DFT results

Calculations on the recoil ejection of Si(OH) from the surface of α-cristobalite SiO2(101) with 4.9 single silanols per nm² (kick along the outward normal to the group Si(OH) as a whole, which has 3 Si-O bonds to the surface and whose Si lies 1.59 Å below the highest atom, 1.63 nm² cell at 0 K) with PBEsol on r2SCAN geometries (remark: not checked against measurements) yield a rigid separation energy of neutral Si(OH) from the surface (no atoms relaxed) of 16.23 eV.
Calculations on the band of the rock of NH2 bonded to Si (mixed with the Si-N stretch of NH2 bonded to Si; the lower in wavenumber of 2 such; 3 modes per cell) at the reacting site after the step N-H* + MoO2Cl2 → N-MoO2Cl* + HCl on Si(100)-(2×1) surface made up of H–Si–Si–NH2 dimers with all NH2 groups on one side of the row (1.2 nm² surface cell) with PBEsol (remark: not checked against measurements; the product may have lower forms; rough, from few k-points) yield an integrated IR absorption intensity per cell, summed over both in-plane polarisations of 170 km/mol.
With LAK + Boltzmann transport, we obtain for Al-terminated CsCl-type NiAl(111) with 15.6 O atoms per nm², deposited at random and annealed (mean of 2 samples, 128 Å² surface cell) (remark: the same calculation in r2SCAN missed its lab check on pure metals) a diffuse scattering fraction 1 - p (0 for specular scattering) of 0.839 and a dρ/d(1/t) per surface in the thick-film limit of 13.31 μΩ cm nm.
Calculations on the initially bare (110) surface of rutile TiO2 after exchanging 1.7 oxygen atoms per square nanometer for 2 chlorine atoms apiece (1.15 nm² supercell) with r2SCAN+rVV10 (remark: a rebuilt layer, which a real surface needn't reach; from a provisional projection; sensitive to the slab's thickness) yield an ICOHP(Cl-Ti), mean for added Cl bonded to 1 Ti of -5.04 eV and a mean chlorine–titanium bond order (ICOBI) for added chlorine bound to 1 Ti of 1.08.